Computed values

| crystal | case | method | remark | result |
|---|---|---|---|---|
| non-crystalline Ga-Zn oxide of metal composition Ga:Zn = 5:1 | Ga atom (bonded to 5 O; 3.88 Å from the defect) at an O vacancy (charge 0; the missing O was bonded to 3 Ga; nearest metals Ga at 1.5 Å, Ga at 1.6 Å, Ga at 2.2 Å, Ga at 3.1 Å and Zn at 3.5 Å) | HSE06 on r2SCAN geometries | such values missed their lab check; a learned potential made the glass | quadrupole coupling C_Q of ⁷¹Ga -19.3 MHz |
| amorphous Ga-Zn oxide (Ga:Zn = 1:1) | Ga atom (bonded to 4 O; 3.52 Å from the defect) at an O vacancy holding two H (charge 0; as two H on metals; the missing O was bonded to 2 Ga and 1 Zn; nearest metals Ga at 1.8 Å, Zn at 2.0 Å, Zn at 3.0 Å, Zn at 3.1 Å and Ga at 3.2 Å) | LAK on r2SCAN geometries | such values missed their lab check; a learned potential made the glass; includes a lasting rearrangement of the glass; the sign means little, as η is near 1 | quadrupole coupling C_Q of ⁷¹Ga 11.9 MHz |
| non-crystalline In-Ga oxide of metal composition In:Ga = 1:5 | Ga atom (bonded to 4 O at 1.84 to 1.91 Å) (the lower in coupling of 2 such), pristine, quenched model 8 | HSE06 on r2SCAN geometries | such values missed their lab check; a learned potential made the glass | quadrupole coupling C_Q of ⁷¹Ga -18.2 MHz |
| amorphous mixed oxide of indium, gallium and zinc in the atomic proportions 2:3:1 | Ga atom (bonded to 4 O; 3.14 Å from the defect) at an O vacancy holding one H (charge +1; as H on metal; the missing O was bonded to 3 In; nearest metals In at 2.0 Å, In at 2.1 Å, In at 2.4 Å, Ga at 3.1 Å and Zn at 3.3 Å) | DFT-r2SCAN | such values missed their lab check; a learned potential made the glass | quadrupole coupling C_Q of ⁷¹Ga -15.1 MHz; field-gradient asymmetry η 0.82 |
| amorphous mixed oxide of indium, gallium and zinc in the atomic proportions 2:1:3 | Ga atom (bonded to 4 O at 1.83 to 1.94 Å), pristine, quenched model 5 | DFT-r2SCAN | such values missed their lab check; a learned potential made the glass | quadrupole coupling C_Q of ⁷¹Ga 17.3 MHz; field-gradient asymmetry η 0.49 |
| amorphous InGaZnO4 of low density (4.75 g/cm³) | Ga atom (bonded to 4 O; 3.92 Å from the defect) at interstitial H (charge -1; as a hydroxyl; nearest metals Zn at 2.6 Å, Zn at 2.7 Å, In at 3.0 Å, Ga at 3.5 Å and In at 3.8 Å) | LAK on r2SCAN geometries | such values missed their lab check; a learned potential made the glass; the structure isn't a minimum in HSE06; metals trap two of the electrons, and in HSE06 such forms are almost never as stable as charge +1; includes a lasting rearrangement of the glass; the sign means little, as η is near 1 | quadrupole coupling C_Q of ⁷¹Ga 11.7 MHz |
| non-crystalline In-Ga oxide of metal composition In:Ga = 1:1 | Ga atom (bonded to 4 O at 1.86 to 1.96 Å), pristine, quenched model 8 | HSE06 on r2SCAN geometries | such values missed their lab check; a learned potential made the glass | quadrupole coupling C_Q of ⁷¹Ga 20.0 MHz |
| non-crystalline Ga-Zn oxide of metal composition Ga:Zn = 2:1 | Ga atom (bonded to 4 O; 3.15 Å from the defect) at an O vacancy (charge 0; the missing O was bonded to 2 Ga and 1 Zn; nearest metals Ga at 1.4 Å, Ga at 1.7 Å, Zn at 2.3 Å, Ga at 3.1 Å and Ga at 3.1 Å) | DFT-r2SCAN | such values missed their lab check; a learned potential made the glass | quadrupole coupling C_Q of ⁷¹Ga 13.0 MHz; field-gradient asymmetry η 0.80 |
| amorphous mixed oxide of indium, gallium and zinc in the atomic proportions 1:2:1 | Ga atom (with a share of the trapped electrons; neighbours O at 1.89, 1.94 and 1.95 Å; nearest metal In at 2.81 Å; 1.81 Å from the defect) at an O vacancy with one H 3.9 Å away (charge -1; as H on metal; the missing O was bonded to 1 In, 2 Ga and 1 Zn; the metals nearest to the vacant site are Ga at 1.8 Å, In at 2.0 Å, In at 2.2 Å, Zn at 2.5 Å and In at 3.2 Å) | DFT-r2SCAN | such values missed their lab check; a learned potential made the glass; the structure isn't a minimum in HSE06; metals trap two of the electrons, and in HSE06 such forms are almost never as stable as charge +1 | quadrupole coupling C_Q of ⁷¹Ga -18.1 MHz; field-gradient asymmetry η 0.57 |
| non-crystalline Ga-Zn oxide of metal composition Ga:Zn = 1:2 | Ga atom (bonded to 5 O; 3.85 Å from the defect) at an O vacancy (charge 0; the missing O was bonded to 2 Ga and 1 Zn; nearest metals Zn at 1.5 Å, Ga at 1.9 Å, Ga at 2.4 Å, Zn at 3.2 Å and Zn at 3.4 Å) | DFT-r2SCAN | such values missed their lab check; a learned potential made the glass | quadrupole coupling C_Q of ⁷¹Ga -15.4 MHz; field-gradient asymmetry η 0.87 |
| non-crystalline In-Ga oxide of metal composition In:Ga = 1:2 | Ga atom (bonded to 5 O; 3.70 Å from the defect) at an O vacancy holding one H (charge -1; as H on metal; the missing O was bonded to 1 In and 3 Ga; nearest metals Ga at 1.4 Å, Ga at 2.0 Å, Ga at 2.3 Å, In at 3.1 Å and Ga at 3.3 Å) | DFT-r2SCAN | such values missed their lab check; a learned potential made the glass; metals trap two of the electrons, and in HSE06 such forms are almost never as stable as charge +1 | quadrupole coupling C_Q of ⁷¹Ga 16.1 MHz; field-gradient asymmetry η 0.28 |
| amorphous In-Ga oxide (In:Ga = 2:1) | Ga atom (bonded to 5 O; 3.49 Å from the defect) at an O vacancy holding one H (charge +1; as H on metal; the missing O was bonded to 2 In and 1 Ga; nearest metals Ga at 1.9 Å, In at 2.3 Å, In at 2.6 Å, In at 3.2 Å and In at 3.4 Å) | DFT-r2SCAN | such values missed their lab check; a learned potential made the glass | quadrupole coupling C_Q of ⁷¹Ga -9.7 MHz; field-gradient asymmetry η 0.62 |
| amorphous Ga2O3 (a-Ga2O3) | Ga atom (bonded to 4 O; 2.71 Å from the defect) at an O vacancy (charge +2; the missing O was bonded to 3 Ga; nearest metals Ga at 1.4 Å, Ga at 2.0 Å, Ga at 2.3 Å, Ga at 2.7 Å and Ga at 3.3 Å) | DFT-r2SCAN | such values missed their lab check; a learned potential made the glass | quadrupole coupling C_Q of ⁷¹Ga -8.0 MHz; field-gradient asymmetry η 0.47 |
| amorphous mixed oxide of indium, gallium and zinc in the atomic proportions 1:4:1 | Ga atom (with a share of the trapped electrons; neighbours O at 1.87, 1.94 and 1.95 Å; nearest metal Ga at 2.46 Å; 1.35 Å from the defect) at an O vacancy (charge 0; the missing O was bonded to 3 Ga; nearest metals Ga at 1.4 Å, Ga at 1.7 Å, Ga at 2.0 Å, Ga at 3.3 Å and Ga at 3.7 Å) | HSE06 on r2SCAN geometries | such values missed their lab check; a learned potential made the glass; includes a lasting rearrangement of the glass | quadrupole coupling C_Q of ⁷¹Ga -28.3 MHz; field-gradient asymmetry η 0.29 |
| amorphous mixed oxide of indium, gallium and zinc in the atomic proportions 3:2:1 | Ga atom (bonded to 5 O; 3.70 Å from the defect) at an O vacancy holding one H (charge +1; as H on metal; the missing O was bonded to 2 In, 1 Ga and 1 Zn; nearest metals Ga at 1.9 Å, Zn at 2.1 Å, In at 2.3 Å, In at 2.7 Å and In at 3.2 Å) | HSE06 on r2SCAN geometries | such values missed their lab check; a learned potential made the glass | quadrupole coupling C_Q of ⁷¹Ga 27.1 MHz |
| amorphous mixed oxide of indium, gallium and zinc in the atomic proportions 4:2:3 | Ga atom (bonded to 5 O; 3.75 Å from the defect) at an O vacancy with one H 3.5 Å away (charge -1; as H on metal; the missing O was bonded to 3 In and 1 Zn; the metals nearest to the vacant site are In at 1.9 Å, In at 2.2 Å, In at 2.2 Å, In at 2.4 Å and Zn at 2.9 Å) | DFT-r2SCAN | such values missed their lab check; a learned potential made the glass; it may ionize in a larger cell; metals trap two of the electrons, and in HSE06 such forms are almost never as stable as charge +1 | quadrupole coupling C_Q of ⁷¹Ga 22.0 MHz; field-gradient asymmetry η 0.32 |